We ran HSE06 on r²SCAN geometries on an O atom (bonded to 1 In, 1 Ga and 1 Zn; 3.68 Å from the defect) at interstitial H (charge -1; as H on metal; nearest metals In at 1.8 Å, Zn at 2.7 Å, Zn at 2.7 Å, Ga at 2.9 Å and Ga at 3.3 Å) in low-density amorphous InGaZnO₄ (5.24 g/cm³) (remark: such values missed their lab check; a learned potential made the glass; usually not the lowest form at this charge) and found that its ¹⁷O NMR quadrupolar coupling parameter C_Q is 5.75 MHz.